Sb on a Si site at the Si-terminated NiSi2(111)/N-terminated TiN(111) coincidence interface, one solute atom per 0.88 nm², with TiN strained -2.8% and -2.8% to fit a 7:12 surface-cell match at 10.9° rotation by DFT-PBEsol (remark: the same calculation in r2SCAN missed its lab check; an idealized interface, with no sites tried inside the TiN; the fracture surfaces are metastable; the conductor would break within itself first) -> Rice-Wang ΔW_sep per solute, solute retained on the cleaved NiSi2 surface (< 0 embrittling) -1.78 eV
amorphous In-Ga-Zn oxide (In:Ga:Zn = 5:1:6), O atom (bonded to 2 In and 2 Zn; 3.07 Å from the defect) at interstitial H (charge +1; as a hydroxyl; nearest metals Zn at 2.4 Å, Ga at 2.6 Å, Zn at 2.6 Å, Zn at 2.7 Å and In at 2.8 Å) by LAK on r²SCAN geometries (remark: such values missed their lab check; a learned potential made the glass) -> C_Q (e²qQ/h) of ¹⁷O 2.94 MHz